Simulation summary

| formula | space group | case | method | result |
|---|---|---|---|---|
| orthorhombic Ba$_3$Ti$_2$SnO$_9$ | Cmmm | (001) biaxial strain, ε = -2% | PBE | longest distance from O to its first shell of neighbours 2.079 Å; strain normal to the (001) plane 1.521 % |
| o-hafnium oxide | Pca2$_1$ | - | r2SCAN | longest distance from O to its first shell of neighbours 2.234 Å |